Calculated properties

| crystal | symmetry | system | method | result |
|---|---|---|---|---|
| γ-Mg₂SiO₄ | - | bromine-on-oxygen substitution, 1/32 substitution | HSE06 hybrid DFT | cell parameter a 8.160 Å; average distance from the dopant site to its nearest neighbor 2.427 Å; lattice volume change on a per-atom basis 3.759 % |
| VCrIrSi(110) surface | F4̄3m, cubic | t_film = 8.2 Å | DFT (PBEsol) | electron work function 4.77 eV |
| perovskite LaLuO₃ | - | - | MACE-MPA-0 (machine-learned potential) | volume per atom 14.6 Å3/atom |
| ScPt₅P | P4/mmm, tetragonal | - | rev-vdW-DF2 | average DOS within approximately ±0.4 eV of the Fermi level 0.239 states/eV per atom |